compound; space group; system; method; remark; result
gaseous MnCp(OH); -; name: (cyclopentadienyl)(hydroxo)manganese; ωB97X-D3(BJ); -; zero point energy (ZPE) 2.605 eV
N-doped amorphous Ga-Zn-O (one N_O, Ga:Zn = 1:5); -; average of 3 substituted O sites with 1 Ga and 2 Zn neighbors; HSE06 hybrid DFT; "a learned potential made the glass; not checked against measurements, and a related check on crystals missed; a single hole may be bound too weakly"; "(+1/0) level's depth below the conduction band minimum 0.78 eV; (0/-1) level's depth below the conduction band minimum 0.52 eV; (+1/0) level relative to the valence band maximum 1.76 eV; (0/-1) level relative to the valence band maximum 2.01 eV"
octafluorocyclobutane adsorbed on bare rutile SnO2(110); -; intact molecule, surface coverage 0.78 nm^-2; r2SCAN+rVV10; "not checked against measurements; depends on the slab's thickness"; adsorption energy, defined as E(adsorbate/surface) − E(surface) − E(free adsorbate) -0.70 eV
BN (boron nitride); P6_3/mmc; (0001) cleavage, layered hexagonal, atomic plane spacing d = 3.26 Å at the cleavage plane, both surfaces BN-terminated; optB88-vdW on rescaled r2SCAN+rVV10 geometries; not checked against measurements; "relaxed cleavage energy (sum over both faces, 1×1 cell) 0.444 J/m²; unrelaxed work of separation (both surfaces combined) 0.444 J/m²; critical cleavage stress σ_c (rigid blocks, estimated at the separation where the r2SCAN+rVV10 stress peaks) 2.33 GPa"
reaction Ru(cyclo[CH2CHCHCHCHCH])(C6H6)* → Ru(C6H6)* + cyclo[CH2CHCHCHCHCH]* on Ru/Si-terminated CsCl-type RuSi(110); -; -; r2SCAN+rVV10//rev-vdW-DF2; this method puts whole depositions too far uphill; Δ_rE for separately adsorbed species -1.41 eV
amorphous InGaZnO4 of low density (5.24 g/cm³); -; "In atom (neighbours O at 2.04, 2.11, 2.16 and 2.51 Å; nearest metal Zn at 3.05 Å; 1.94 Å from the defect) with the most spin in its sphere at an O vacancy holding one H (charge 0; as H on metal; the missing O was bonded to 2 In and 1 Zn; nearest metals In at 1.8 Å, In at 1.9 Å, Zn at 2.2 Å, Zn at 2.5 Å and In at 3.5 Å)"; r2SCAN meta-GGA; "a learned potential made the glass; this form is never the stable one in HSE06"; "integrated s spin density within the atom's PAW sphere 0.086 electrons; p spin population ρ_p inside the atom's PAW sphere 0.063 electrons; d-orbital spin population in the atom's PAW sphere 0.010 electrons"
Zn/Ge co-substituted wurtzite GaN with cation-site fractions of 4.17% Zn and 4.17% Ge; -; no applied stress, one SQS realization with cell contents Ga44Zn2Ge2N48, uniformly poled (one domain); DFT (PBEsol); the same calculation in r2SCAN+rVV10 missed its lab check; "piezoelectric charge constant d33 2.7 pm/V; piezoelectric charge constant d31 -1.4 pm/V; piezoelectric charge constant d15 -3.2 pm/V; piezoelectric strain coefficient d33,f of a laterally clamped film, along c 1.96 pm/V"
monolayer MoS2, with one top S in 16 missing; -; etch step SOCl2(g) → Cl (on 3 Mo) + SOCl (near the surface, with no covalent bond to it) (SOCl2 breaking its S-Cl bond), in-plane cell area of 1.40 nm²; r2SCAN+rVV10; not checked against measurements; ΔE_ads prior to reaction (< 0 when bound) -0.41 eV
amorphous In-Ga-Zn oxide (In:Ga:Zn = 2:1:2); -; Zn atom (bonded to 4 O at 1.94 to 2.05 Å), defect-free, quenched sample 4; r2SCAN with semicore states; "such values missed their lab check; a learned potential made the glass"; ⁶⁷Zn C_Q 15.1 MHz
the gas-phase dissociation AsHBr2 → AsHBr + Br; -; -; PBE0-D3(BJ)//ωB97X-D3(BJ); not checked against measurements; bond dissociation energy D_0 2.62 eV
bare (100) face of TiN; -; reaction phenol → C6H5O* + H* (by C-H scission, with the H going to the surface's N), 1.16 nm² supercell, gas pressure 10 Pa; transition-state theory on optB88-vdW//r2SCAN+rVV10; "r2SCAN+rVV10 missed its lab check on sticking probabilities; with estimated vibrations"; log k (base 10, k in s⁻¹) for the surface reaction from the adsorbed state at 250 °C 0.3
the reaction TaF5* + AlH2* → TaF4* + AlH2F* on Al-terminated Al3Ta(110); -; -; harmonic transition-state theory on r2SCAN+rVV10//rev-vdW-DF2; the same calculation in rev-vdW-DF2 missed its lab check on barriers; "log10 of the forward rate coefficient in s⁻¹ per surface site at 200 °C, for unit coverages of the reactants 11.8; log10 of the forward rate coefficient in s⁻¹ per surface site at 300 °C, for unit coverages of the reactants 12.0; log10 of the forward rate coefficient in s⁻¹ per surface site at 400 °C, for unit coverages of the reactants 12.1; log10 of the reverse rate coefficient in s⁻¹ per surface site at 300 °C, for unit coverages of the reacting species 5.2"
Ti vacancy on Si-terminated C49 TiSi2(021); -; non-reconstructed surface; DFT (PBEsol); "the same calculation in r2SCAN missed its lab check on pure metals' adatoms; its lowest form is Si vacancy plus Ti vacancy plus Si adatom; a lower path may exist; another, rearranged cut of this plane is lower; this ideal face wouldn't be stable in equilibrium"; "migration energy E_m for motion along [100] 2.55 eV; Q_∥ (E_f + E_m) for diffusion parallel to [100], stoichiometric crystal at 300 °C 3.34 eV; E_TS − E(lowest metastable state) on the migration path along [100] 2.02 eV; height of the saddle point above the unreconstructed defect for motion along [100] 1.91 eV; barrier height for migration crosswise to [100] 3.13 eV; ΔE_f + ΔE_m for diffusive transport perpendicular to [100], stoichiometric crystal at 300 °C 3.91 eV"
WS2 monolayer supported on a polar α-In2Se3-like Ga2S3 monolayer; -; commensurate 2×2/√3×√3 heterobilayer, twist angle 30°, strain applied to the polar layer, whose dipole points away from WS2 on its 6-fold coordinated face; optB86b-vdW; not checked against measurements; "binding energy between the layers 18.95 meV Å⁻²; interlayer distance between facing atomic planes 3.320 Å; change in electrostatic potential from the vacuum below to the vacuum above -1.351 V"
CH3CH2I on Co(0001); -; -; r2SCAN+rVV10//rev-vdW-DF2; the same calculation in rev-vdW-DF2 missed its lab check; "energy of adsorption (negative = exothermic) -1.20 eV; formation energy relative to CH4(g), HI(g) and H2(g) 0.18 eV"
an extra Li atom in amorphous TiO2; -; charge +1, mean over cells; RPA on r2SCAN's orbitals; "not checked against measurements; a learned potential made the glass; from 1 of 3 cells"; change from r2SCAN in the barrier to migrate 10 Å from the lowest site 0.07 eV
the third transition state in the aqueous cleavage of the Si-O bond of Si(OH)2F-OSiH3 (a cluster model of SiO2) by water (helped by HF); -; "3 further explicit waters, etchant at 1 mol/L, associative path; at this point: Si-O breaks"; ωB97M-V/SMD//B3LYP-D4; -; "Wiberg bond order between the central Si and the leaving O 0.21; net atomic charge of the silicon centre from intrinsic atomic orbitals 1.96 e; IAO partial charge of the leaving oxygen atom -0.88 e"
the reaction Ru(acac)3* + O* → Ru(CH3C(O)CHC(CH2)O)(acac)2* + OH* on Ru(10-11); -; acac: acetylacetonate; rev-vdW-DF2; "this method missed its lab check; close to its periodic image, so may depend on the cell's size; the barrier may be too low, as DFT didn't follow the whole path"; activation barrier with respect to the separately adsorbed reactants 0.98 eV
Cu3Au-type Ir3Hf; -; (110) surface orientation, [001] transport direction, no grain boundaries, purely diffuse surface scattering; r2SCAN + a Boltzmann size-effect model; "not checked against measurements; its bulk resistivity comes from a calculation that missed its lab check"; "electrical resistivity at T = 295 K for a square cross-section interconnect line with 5 nm width 28.7 μΩ cm; electrical resistivity at T = 295 K for a square cross-section interconnect line with 10 nm width 19.6 μΩ cm; electrical resistivity at T = 295 K for a square cross-section interconnect line with 20 nm width 15.0 μΩ cm"
CH3C(C)O on Cu(111); -; -; RPBE//rev-vdW-DF2; the same calculation in rev-vdW-DF2 missed its lab check; formation energy relative to CH4(g), H2O(g) and H2(g) 5.62 eV
gamma-ZrH; P42/mmc; -; RPBE//rev-vdW-DF2; not checked against measurements; harmonic formation enthalpy at 298 K relative to solid Zr and gaseous H2 at 1 bar -0.340 eV per atom
substitutional hydrogen on an oxygen site, H_O, in amorphous indium gallium zinc oxide (In:Ga:Zn = 1:4:1); -; total charge -1, r(H–Ga) = 1.60 Å, r(H–In) = 2.12 Å, r(H···O) = 2.51 Å to the nearest O; r2SCAN meta-GGA; "a learned potential made the glass; this method's wavenumbers just missed their lab check"; "top harmonic frequency among the H vibrations 1791 1/cm; net atomic charge of H from Bader analysis -0.45 e"
SiMe2(NMe2)2 adsorbed on hydroxylated wurtzite ZnO(10-10), with 3.0 terminal OH, 3.0 bridging OH and 3.0 H2O per nm²; -; coverage 0.75 per nm², intact; rev-vdW-DF2//r2SCAN+rVV10; not checked against measurements; adsorption energy, defined as E(adsorbate/surface) − E(surface) − E(free adsorbate) -0.68 eV
an isolated pair of neutral Br and Bi atoms; -; lowest electronic state found, classical scattering by the repulsive part of the potential, by centre-of-mass energy; scalar-relativistic Hartree-Fock; not checked against measurements; "cross section for momentum transfer at an energy of 100 eV 5.60 Å²; cross section for momentum transfer at an energy of 300 eV 3.52 Å²; cross section for momentum transfer at an energy of 1000 eV 1.99 Å²; cross section for momentum transfer at an energy of 3000 eV 1.08 Å²"